First-principles data

According to DFT-HSE06, In on Hf's site next to Mg on Hf's site in monoclinic HfO2 (P21/c) has a metastable double acceptor level (−/2−) above E$_{v}$ of 2.17 eV, a metastable double acceptor level (−/2−) below E$_{c}$ of 3.52 eV, a metastable triple acceptor level (2−/3−) above E$_{v}$ of 1.32 eV and a metastable triple acceptor level (2−/3−) below E$_{c}$ of 4.36 eV.